Simulation summary

crystal & symmetry & system & functional & remark & result \\
\hline
InGa2As2Sb & I-4m2 & (100) surface, 4.2 Å film & HSE12 & - & electron affinity (EA) 3.72 eV \\
SnTe3 & P4/nmm & (100) surface, 11.0 Å film & r2SCAN & - & mean nearest-neighbour (NN) spacing 2.963 Å; geometric slab thickness excluding atomic radii 8.901 Å; minimum interatomic distance 2.908 Å \\
Mg5Zn2In & Fmmm & neutral Mg vacancy (4-fold site), 32-atom cell, from the pure elements & r2SCAN & doubtful & formation energy E_f 1.05 eV \\
CoNi2Cu5 & Pm & neutral Cu vacancy (next to 10 Cu and 2 Ni), 32-atom cell, from the pure elements & SevenNet-l3i5 (machine-learned potential) & - & formation energy E_f 1.00 eV \\
Pd6AgGa2 & Fmmm & - & SCAN+rVV10 & - & ΔEf -0.41 eV atom⁻¹ \\
BaCaLa & P4/nmm & (100) face, 7.8 Å film & r2SCAN+SOC & - & calculated band-gap energy 0.00 eV \\
Fr2Ni3S4 & Fmmm & (110) face, 10.1 Å film & PBEsol & - & total magnetic moment per atom 0.11 μB per atom \\
Zr2Ti2C3 & C2/m & (001) face, 5.3 Å film & r2SCAN+rVV10 & - & workfunction 3.53 eV \\
Ca2Cu2Ga & Immm & - & LDA & - & density of states N(E) averaged over approximately EF ± 0.2 eV 0.496 states/eV per atom \\
AgAlGeSe4 & I-4 & - & r2SCAN & - & unit-cell edge length a 5.852 Å; lattice parameter c 10.40 Å \\
TiS2 & I41/amd & Mo substituting for Ti, 1 in 8 & PBEsol & - & unit-cell edge length a 6.764 Å; lattice parameter c 9.546 Å; average distance from the dopant site to its 6 nearest neighbors 2.405 Å; ΔV/V (per-atom volumes) -1.829 % \\
PdNi2InSb & P3m1 & neutral point defect Ni_Pd, 30-atom cell, from the pure elements & r2SCAN & - & formation energy E_f 0.74 eV \\